DFT results

formula  space group  system  method  V/N [Å³/atom]
NaCl-type CHf  -  -  DFT (r2SCAN)  12.4
CdPb5Te6  C2/m, No. 12  -1% strain applied along the [100] axis  PET-MAD-S 1.6 (machine-learned potential)  33.8
C2Co3Fe3Mg2  P4mm, No. 99  +0.5% strain applied along the [110] axis  DFT (PBEsol)  10.6
Li2NbOsS6  R-3, No. 148  8 GPa  SevenNet-l3i5 (machine-learned potential)  16.1